DFT results

[PET-OMAD-S (machine-learned potential)] HfZrSiGeO8 [I-4], +2.25% shear strain between [110] and [001]: strain energy = 1.211 meV per atom, shear stress σ_s = 1.705 GPa
[r2SCAN+rVV10] SnSr2GeF8 [P4mm]: mean atomic volume = 14.7 A^3/atom